compound, symmetry, system, method, remark, result
TiSi2, Fddd, "interstitial Br, most stable site, Br takes a site of Si and pushes that atom out, Br next to 5 Ti and 10 Si, host Si displaced off the lattice sites, Br taken from Br2 gas", PBEsol on rescaled r²SCAN geometries, not checked against measurements, heat of solution without zero-point correction 3.86 eV; ZPE-corrected solution energy (ZPE from r2SCAN) 3.88 eV
a-InGaZnO (In:Ga:Zn = 2:1:3) with one O atom replaced by N, -, at an O site with original bond lengths of 1.85 and 2.10 Å (Zn–O) and 2.15 Å (In–O), HSE06, "a learned potential made the glass; not checked against measurements, and a related check on crystals missed; the RPA puts such levels lower in energy; one site in one model", (+/-) level's depth below the conduction band minimum 0.50 eV
4H-silicon carbide, -, "Si interstitial (Siᵢ), 4H polytype, charge -1, spin 1/2, about C1 symmetry, nucleus: Si with 4 C at 1.82 to 1.91 Å and 1 Si at 2.48 Å, 2.48 Å from the atom with the most spin", PBEsol on HSE06 geometries, this charge is never the stable one; the isotropic part lacks core polarization, Si-29 contact hyperfine constant -17.7 MHz; A_dip(²⁹Si) (A∥ = A_iso + 2A_dip) -0.67 MHz
intact O₂ molecule in the interstitial space of amorphous In–Ga–Zn oxide (In/Ga/Zn = 2/3/1), -, "at the edge of a void, settling at charge 0 as a triplet O₂ molecule attached by a 2.56 Å O–In bond, the remaining O having zero metal coordination", HSE06, "a learned potential made the glass; not checked against measurements, and a related check on crystals missed; one site in one model", effective correlation energy U -0.21 eV